When interstitial O in MgZnO2 (R-3m) is calculated with r2SCAN with HSE06 band edges (remark: further charges may be stable), the (0/2-) defect level above the top of the valence band is 3.83 eV and the (0/2-) defect level below the bottom of the conduction band is 0.64 eV.
When N on C's site next to interstitial H in C (Fd-3m) is calculated with DFT-r2SCAN, the (1+/0) defect level above the top of the valence band is 0.42 eV.